tetragonal YOF: calculated and measured properties

Lattice constant c: lab: 5.47 Å (γ, tetragonal, stabilised by excess fluoride); 5.43 Å (γ, tetragonal PbFCl type) | calculated: DFT (PBEsol) 5.422 Å; r2SCAN meta-GGA 5.45 Å; HSE06 hybrid DFT 5.455 Å
Lattice constant a: lab: 3.91 Å (γ, tetragonal PbFCl type) | calculated: r2SCAN meta-GGA 3.833 Å; DFT (PBEsol) 3.811 Å; HSE06 hybrid DFT 3.831 Å